DFT results

When the etch reaction HfF4(s) + 2 CF3COOH(g) → HfF2(CF3COO)2(g) + 2 HF(g) of HfF₄ (bulk) in C2/c is calculated with RPBE//r2SCAN+rVV10 (remark: only r2SCAN+rVV10 has a lab check's verdict), the overall reaction energy per atom removed is 1.33 eV.
When gaseous SiCl2(NEtMe) (name: dichloro(ethylmethylamido)silicon) is calculated with ωB97M-V without VV10//ωB97X-D3(BJ), the magnitude of the dipole moment is 2.95 D.
We ran DFT-r2SCAN on Y-substituted m-phase ZrO₂ (P21/c) with an Y cation fraction of 6.25% and a compensating O-vacancy fraction of 1.56% (in-plane lattice fixed to the polar phase's (111) plane at +1% biaxial strain, most stable orientation of this phase, one Zr₃₀Y₂O₆₃ special quasirandom structure) (remark: not checked against measurements) and found that its energy difference from the polar Pca2_1 film, E − E_film(Pca2_1) is 32.9 meV per formula unit.
We ran DFT (LDA) on a single layer of NbOI₂-type NbOCl₂ (biaxial strain of +4%, optimized from a polar starting geometry) (remark: the same calculation in r2SCAN+rVV10 missed its lab check) and found that its polar displacement of the metals along the metal-oxygen chain axis is 0.196 Å.
When the rutile phase of TiO₂ ((100) thin film, in-plane strain 25% of that for lattice matching to IrO₂, film space group P42/mnm) is calculated with DFT (LDA) (remark: not checked against measurements), the theoretical bandgap is 1.8 eV.
When interstitial Si in YSi in Cmcm is calculated with r2SCAN + transition-state theory with r2SCAN vibrations (remark: this method missed its lab check on diffusion in compounds; a lower path may exist), the log10(D_defect,a / cm² s⁻¹) at 300 °C is -12.5.
When bis(ethylcyclopentadienyl)ruthenium adsorbed on a full inhibitor layer of (dimethylamino)dimethyl(3,3,3-trifluoropropyl)silane (bound by SiMe2(C2H4CF3)(NMe2) + H* → SiC5H10F3* + C2H7N; 0.7 per nm²) on methyl-terminated amorphous SiO₂ with residual OH (2.8 Si-CH₃ and 1.4 OH per nm²), a model of SiOCH (slab cell with a surface area of 1.45 nm²) is calculated with transition-state theory on ωB97M-V//r2SCAN+rVV10 (remark: not checked against measurements; one patch of a glass that a learned potential made; the slab may have a lower form; with estimated vibrations), the Arrhenius parameter E_a of molecular desorption at 250 °C is 0.71 eV, the lg(k_des/s⁻¹), molecular desorption, T = 150 °C is 9.8, the lg(k_des/s⁻¹), molecular desorption, T = 250 °C is 11.4 and the lg(k_des/s⁻¹), molecular desorption, T = 350 °C is 12.5.
We ran DFT-r2SCAN on a Si atom occupying a Ga lattice site neighboring an Al atom occupying a Ga lattice site in β-Ga₂O₃ in C2/m (net charge +1, at one Ga lattice position having 6 O atoms 1.94 to 2.07 Å away and another having 4 O atoms 1.84 to 1.87 Å away) (remark: such values missed their lab check) and found that its initial-state O 1s BE shift vs. pristine bulk (one atom, 0.9 Å from defect center) is 0.32 eV, its O 1s core-electron binding energy shift ΔCEBE referenced to defect-free bulk (initial-state model, mean of 2 atoms at a distance of 2.1 Å from the defect centre) is 0.07 eV, its initial-state O 1s BE shift vs. pristine bulk (one atom, 2.2 Å from defect center) is 0.70 eV, its oxygen 1s initial-state chemical shift in binding energy, referenced to the perfect lattice and averaged over the 2 atoms in the lower-valued of 2 distinct sets lying 2.8 Å from the centre of the defect is 0.30 eV, its O 1s BE(defective) − BE(pristine), initial state only, 2-atom mean for the higher-valued of 2 kinds of site at 2.8 Å from the defect centre is 0.85 eV and its initial-state O 1s core-level binding-energy shift relative to the perfect crystal (single atom 3.5 Å from the defect center, lower value of the 2 inequivalent sites at that distance) is 0.12 eV.
When the dissociation of adsorbed SiH₄ into adsorbed SiH₃ and H on the Si-terminated (111) surface of C54-phase TiSi₂ with 8.8 preadsorbed Si atoms per nm² (lateral cell area: 1.36 nm²) is calculated with harmonic transition-state theory on optB88-vdW//rev-vdW-DF2 (remark: the same calculation in rev-vdW-DF2 missed its lab check on clean surfaces' barriers), the log10 of the forward rate constant in s⁻¹ at 200 °C is 1.4, the log10 of the forward rate constant in s⁻¹ at 300 °C is 3.2, the log10 of the forward rate constant in s⁻¹ at 400 °C is 4.4, the log₁₀(k_−1/s⁻¹), reverse step, per site with θ = 1 for each reacting adsorbate, T = 300 °C is 0.1 and the log10 of the reaction probability per gas-surface collision at 300 °C is -8.3.
We ran r2SCAN + dilute-defect thermodynamics on a Sc self-interstitial in cubic AlSc in Pm3̄m (after kicking one aluminum atom out of its site) (remark: not checked against measurements; may not be converged with the cell's size; may depend on the cell's size; it's magnetic in only some functionals) and found that its effective defect formation energy in the stoichiometric compound at low temperature is 4.18 eV.
We ran r2SCAN+rVV10 on the reaction NH3(g) → NH2* + H* (dissociative adsorption; NH2 goes to the Ga rest atom and H to the Ga adatom) at an adatom and the nearest rest atom (bare Ga and bare Ga) on GaN(0001)-(2×2)-Ga_ad, clean surface (lateral cell area of 1.05 nm²) and found that its ZPE shift of the forward reaction barrier, from the adsorbed state is -0.21 eV, its zero-point vibrational contribution to the energy of the activated complex, relative to the separated reactants is -0.09 eV, its zero-point vibrational contribution to ΔE_ads in the pre-reaction state is 0.12 eV and its zero-point correction to ΔE_rxn, from the separated reactants to the product is -0.04 eV.
When self-trapped holes (a peroxide at charge +2) in amorphous InGaZnO4 of low density (5.24 g/cm³) (on atoms within a few Å of an O site at the top of the valence band, originally bonded to Ga at 1.88 Å, Zn at 1.90 Å, In at 2.06 Å) is calculated with DFT-r2SCAN (remark: a learned potential made the glass; not checked against measurements, and a related check on crystals missed; a single hole may be bound too weakly; one site in one model; the holes would rather be in the valence band), the correlation energy U including structural relaxation is 0.14 eV.